Calculated properties

Q: What does DFT (PBEsol) give for C6H28N6S6Pb2 [P-1]?
A: The Voigt–Reuss–Hill shear modulus is 5.63 GPa, the modulus of elasticity (Hill average) is 14.71 GPa, the νH is 0.307, the polycrystalline P-wave velocity is 2.873 km s⁻¹ and the polycrystalline shear wave velocity is 1.516 km s⁻¹.

Q: What does rev-vdW-DF2 give for Mo3S4Se2 [Cm] (at 6 GPa) (remark: doubtful)?
A: The average electron effective mass is 0.54 m_e.